tetragonal O4 Ta1 Ti1 (I-4m2, #119), -1.5% uniaxial strain along [100] by SevenNet-0 (machine-learned potential) → strain energy per atom 0.879 meV/atom, σ (uniaxial, tension positive) -1.603 GPa